Calculated properties

DFT (PBE) predicts that WO3 in Pm-3m (+2.4% uniaxial strain along [111]) (remark: without LO-TO splitting) has a highest zone-center phonon frequency of 569 cm⁻¹.
DFT (PBEsol) gives the Fe-Co-Pd-Ni compound Fe4CoPdNi2 in #38 (ε_biax = +4.5% in the (001) plane) a density of states within about 0.2 eV of the Fermi level of 1.000 states/eV per atom, a spin polarisation near the Fermi level of -70.91 %, a largest spin moment on one atom of 2.774 μB, an energy relative to the unstrained cell of 43.00 meV/atom and a mean in-plane stress, positive in tension of 11.89 GPa.
PET-OMat-S (machine-learned potential) predicts that defect chalcopyrite zinc indium telluride (pressurized to 6 GPa) has a volume of 29.9 Å³ per atom.
HSE06@PBE gives WMoSTe3 in P3m1 (+2% uniaxial strain along [1-100]) a theoretical smallest direct gap of 1.046 eV.